* a 6-atom Al cluster on bare C54-TiSi2(001), unreacted with the surface: r²SCAN+rVV10 (remark: this method missed its lab check; a larger cell may hold a lower, longer shape; the thin slab distorts; the surface is metastable, as it has a lower form) energy of the heaped or upright form relative to the flat-lying form 0.27 eV
* Nb_3 on θ-TaN(0001) terminated by 1 ML NH at the next N sites, unreacted adsorbed state: RPBE (remark: the same calculation in r2SCAN+rVV10 missed its lab check; rests on an intact structure that is metastable against reacting with the surface; an idealized termination) energy of the heaped or upright form relative to the flat-lying form -0.25 eV